First-principles data

Tl$_{7}$InS$_{4}$ (P3m1) was studied in DFT (LDA) (remark: doubtful: it includes the strain energy of another functional's geometry), where its ΔH$_{mix}$ relative to In$_{2}$S (P-3m1) and Tl$_{2}$S (P-3m1) equals -1.464 meV per atom.